Simulation summary

* ordered ZnS0.5Te0.5 (space group P3m1): LDA (remark: doubtful: it includes the strain energy of another functional's geometry) formation energy -0.59 eV per atom
* MgHg3S3O (space group P3m1): MACE-MPA-0 (machine-learned potential) volume 23.6 Å³ per atom
* HfNbSnS6 (space group P3m1), neutral vacancy on the sulfur sublattice (V_S) (site 1 of 6), 36-atom host supercell, chemical potentials taken from the elemental phases: optB88-vdW (remark: doubtful: it includes the strain energy of another functional's geometry) formation energy 1.42 eV
* ZrSSe (space group Imma), (110) surface, 8.0-Å-thick slab: HSE06@PBE theoretical band gap 1.50 eV [experiment: ZrSSe (P-3m1): band gap = 1.46 eV (single crystal, n-type, approximate)]
* NbOCl3 (niobium oxide trichloride) (space group P-42_1m), substitutional nitrogen impurity at the oxygen site (N_O), N doping level: 12.5%: r2SCAN+D3(BJ) net spin moment of the cell 0.999 μB, largest spin moment on one atom 0.552 μB
* matlockite-type PbFBr, freestanding sheet, 1L: HSE06@PBE electron affinity 3.88 eV
* ordered Sn0.5Ge0.5N (space group Ima2), (010) surface, 7.7-Å-thick slab: PBEsol electron affinity 3.50 eV
* HfGe3O8 (space group P2/m): LDA theoretical band gap 1.27 eV